First-principles data

B3LYP-D4/C-PCM gives the first intermediate in the aqueous cleavage of the B-O bond of B(OH)2-OSi(OH)3 (a cluster model of borosilicate glass) by water (helped by H2SO4) (3 further explicit waters, etchant at 1 mol/L, its parts already together, associative path; at this point: adduct) a B-O bond distance (bond to the leaving group) of 1.462 angstrom.
B3LYP-D4/C-PCM predicts that the first intermediate in the aqueous cleavage of the B-O bond of B(OH)F-OSi(OH)3 (a cluster model of borosilicate glass) by HF (3 further explicit waters, etchant at 1 mol/L, associative path; at this point: adduct) has a B-O bond distance (bond to the leaving group) of 1.432 angstrom.
ωB97X-D3(BJ) gives the transition state of the gas-phase ligand exchange Ir(acac)(CO)2 + BCl3 → IrCl(CO)2 + BCl2OC(CH3)(CHC(CH3)(O)) (singlet path, step 1 of 2; acac: acetylacetonate) a B–O separation for the bond created by the reaction of 1.50 angstrom and a Mayer bond index of the B-O bond that the reaction creates of 0.77.
B3LYP-D4/C-PCM predicts that the first intermediate in the aqueous cleavage of the B-O bond of B(OH)2-OSi(OH)3 (a cluster model of borosilicate glass) by acid hydrolysis with H3O⁺ (1 further explicit water, etchant at 1 mol/L, associative path; at this point: adduct) has a B-O bond distance (bond to the leaving group) of 1.432 angstrom.